First-principles data

3C-CSi [F-43m], Sr at the Si position, charge state +2, 2 unpaired electrons
functional: PBEsol (partly with r2SCAN force constants) + T-matrix
remark: not checked against measurements; the defect's scattering is probably a little low; a weak resonance can come from the cell's size; leaves out scattering by the defect's spin or reorientation; from a small supercell, whose images affect the defect strongly
resonance frequency for phonon scattering: 1.8 THz